Calculated properties

HSE12 run on MnHfSb2 (P-3m1) finished: calculated band gap = 0.00 eV
rev-vdW-DF2 run on As1 S3 Sn1 (C2/m) finished: harmonic mean of the directional hole effective masses = 0.640 m₀, median energy of optical excitations = 3.512 eV
HSE06 run on Ge3 Sr1 Te4 (Pm) finished: calculated minimum direct energy gap = 0.913 eV, median energy of optical excitations = 2.827 eV
LDA run on F5 K1 Pb2 (I4/mmm) (remark: doubtful: it includes the strain energy of another functional's geometry) finished: formation energy per atom = -2.56 eV per atom
PBEsol run on Co3 Cu2 Nb4 Ni3 (Pm), +1.6% biaxial strain in the (001) plane finished: cell volume per atom = 12.8 Å^3/atom
r2SCAN run on MnFeCo2As2 (Pmc21) finished: calculated band gap = 0.00 eV
mBEEF run on Ge1 Si1 Ta1 (P3112) finished: formation energy per atom = -0.28 eV per atom
r2SCAN run on Pt6CdAl (P4/mmm) finished: DOS near EF (about ±0.2 eV) = 0.774 states/eV per atom, G_VRH = 69.90 GPa, VRH Young's modulus = 190.2 GPa, elastic stiffness coefficient c11 = 282.8 GPa, elastic stiffness coefficient c12 = 204.1 GPa, elastic stiffness coefficient c13 = 193.6 GPa